Simulation summary

Compound, Symmetry, Theory, Average distance between W and its 7 nearest neighbours [Å]
HfW₃O₈, No. 1, DFT (PBE), 2.091